DFT results

* VTaC2(110) surface (P4/mmm), 8.6 Å thick film: r2SCAN+SOC density of states within about 0.2 eV of the Fermi level 0.543 states/eV per atom
* BiSbSe3, neutral selenium vacancy (next to 3 Bi and 3 Sb) in a sheet, 35-atom cell, μ_i = μ_i(pure element): PBEsol formation energy 1.82 eV